Simulation summary

When NiNTe in P2<sub>1</sub>/c, #14 is calculated with r2SCAN+rVV10, the absorption cross section per particle volume (C<sub>abs</sub>/V) for a small sphere immersed in water, 400 to 700 nm is 29 μm²/μm³ and the absorption cross section per particle volume (C<sub>abs</sub>/V) for a small sphere immersed in water, 700 to 1350 nm is 7.1 μm²/μm³.
When CoFe<sub>2</sub>Zr<sub>3</sub> in Cmmm, #65 is calculated with r²SCAN, the absorption cross section per particle volume (C<sub>abs</sub>/V) for a small sphere immersed in water, 400 to 700 nm is 12 μm²/μm³ and the absorption cross section per particle volume (C<sub>abs</sub>/V) for a small sphere immersed in water, 700 to 1350 nm is 5.9 μm²/μm³.
We ran r²SCAN on Al<sub>7</sub>Ag<sub>2</sub>La<sub>2</sub>Sr in R-3m, #166 and found that its absorption cross section per particle volume (C<sub>abs</sub>/V) for a small sphere immersed in water, 400 to 700 nm is 13 μm²/μm³ and its absorption cross section per particle volume (C<sub>abs</sub>/V) for a small sphere immersed in water, 700 to 1350 nm is 3.9 μm²/μm³.
When CuZnAl in Pnma is calculated with r²SCAN, the absorption cross section per particle volume (C<sub>abs</sub>/V) for a small sphere immersed in water, 400 to 700 nm is 14 μm²/μm³ and the absorption cross section per particle volume (C<sub>abs</sub>/V) for a small sphere immersed in water, 700 to 1350 nm is 3.5 μm²/μm³.
We ran r²SCAN on ZnCuRh<sub>2</sub> in C2/m, #12 and found that its absorption cross section per particle volume (C<sub>abs</sub>/V) for a small sphere immersed in water, 400 to 700 nm is 16 μm²/μm³ and its absorption cross section per particle volume (C<sub>abs</sub>/V) for a small sphere immersed in water, 700 to 1350 nm is 3.2 μm²/μm³.
We ran r²SCAN on BaTiRhP2 in I-4m2, tetragonal and found that its absorption cross section per particle volume (C<sub>abs</sub>/V) for a small sphere immersed in water, 400 to 700 nm is 14 μm²/μm³ and its absorption cross section per particle volume (C<sub>abs</sub>/V) for a small sphere immersed in water, 700 to 1350 nm is 7.4 μm²/μm³.
When Al<sub>4</sub>Au<sub>6</sub>La in P-6m2, #187 is calculated with r²SCAN, the absorption cross section per particle volume (C<sub>abs</sub>/V) for a small sphere immersed in water, 400 to 700 nm is 17 μm²/μm³ and the absorption cross section per particle volume (C<sub>abs</sub>/V) for a small sphere immersed in water, 700 to 1350 nm is 4.2 μm²/μm³.
When Y2RuGe in P21/m is calculated with r²SCAN, the absorption cross section per particle volume (C<sub>abs</sub>/V) for a small sphere immersed in water, 400 to 700 nm is 15 μm²/μm³ and the absorption cross section per particle volume (C<sub>abs</sub>/V) for a small sphere immersed in water, 700 to 1350 nm is 4.9 μm²/μm³.